Computed values

ωB97M-V//r2SCAN+rVV10 gives the ligand transfer F* + AlCl(CH3)2 → Cl* + AlF(CH3)2, which hands Cl to a top La atom (originally bonded to 9 F; already with 1 Cl in place of as many F) on LaF3(0001) (1.33 nm² cell) (remark: not checked against measurements; other bonds change too; the ligand ends on another atom) a ΔEr from the lowest-energy bound state found to the separated products of 1.92 eV.
r2SCAN+rVV10 predicts that the etch step (*Si)SiF3 → *SiF + SiF2(g) (SiF2 leaving; once the site has reacted with 2 HF) on H-terminated Si(110) (one H per surface Si atom) (in-plane cell area of 1.25 nm²) (remark: not checked against measurements; may include the relief of strain in an etched pit) has a reaction energy, products adsorbed (before desorption) of 0.77 eV.